- HfN in Fm3̄m, no. 225, bromine interstitial, kick-out configuration with Br on the N site, in equilibrium with 1 bar HBr and 1 bar H₂, provided no compound precipitates: r²SCAN+rVV10 on rescaled r²SCAN geometries (remark: not checked against measurements; the small cell strains the interstitial, raising its energy) log10 of the solubility in Br atoms per host atom (100 °C) -147.5, log10 of the solubility in Br atoms per host atom (400 °C) -84.0, log10 of the solubility in Br atoms per host atom (800 °C) -54.5